Computed values

With r2SCANh, we obtain for RuVO4 (space group P-421m) a formation energy from the elements of -1.93 eV per atom. With r2SCAN, we obtain for Ba3LaAlGeO8 (space group P21) a formation energy from the elements of -3.05 eV per atom. Calculations on Li2BaSiSe4 (space group I-42m) with r2SCAN+rVV10 yield a formation energy from the elements of -1.42 eV per atom. With r2SCAN+rVV10, we obtain for Zr2BeGeTe (space group Pmmn) a formation energy from the elements of -0.88 eV per atom.